With DFT-HSE06, we obtain for Ga on Mg's site next to N on O's site in MgO (space group Fm-3m) (charge +1, spin 1/2, about C2v symmetry, nucleus: Mg with 5 O at 2.08 to 2.11 Å and 1 N at 2.22 Å, 2.22 Å from the atom with the most spin) (remark: the isotropic part lacks core polarization) an A_iso(²⁵Mg) of 2.05 MHz and an axial component b of the ²⁵Mg hyperfine tensor (A_∥ = A_iso + 2b) of -0.19 MHz. With r2SCAN on HSE06 geometries, we obtain for the Be-Mg pair (Be_C–Mg_C) in cubic diamond (C) (charge 0, spin 1, about C3v symmetry, nucleus: Mg with 1 Be at 1.90 Å and 6 C at 2.00 to 2.18 Å, part of the defect, 2.0 Å from the atom with the most spin) (remark: the isotropic part lacks core polarization) an A_iso(²⁵Mg) of 9.02 MHz and an axial component b of the ²⁵Mg hyperfine tensor (A_∥ = A_iso + 2b) of 1.41 MHz.